Simulation summary

PET-OMAD-S (machine-learned potential) run on GaIn3As2Sb2 (space group P-4m2), under biaxial strain of -0.75% in the (001) plane finished: mean atomic volume = 29.7 A^3/atom